We ran DFT (PBEsol) on an iron atom occupying a manganese lattice site in MgMnRh2 intermetallic in #123 (1 out of 8) and found that its cell parameter a is 4.278 Å, its cell length c is 2.989 Å, its average bond length at the dopant site (8 nearest neighbors) is 2.597 Å and its change in average atomic volume is -0.220 %.